Computed values

Task: estimate the HSE06+D3 result for CuAuC$_{8}$N$_{6}$ [Cm].
Answer: average bond length from Cu to its 3 closest atoms 1.910 Å and average bond length from Au to its 3 closest atoms 2.138 Å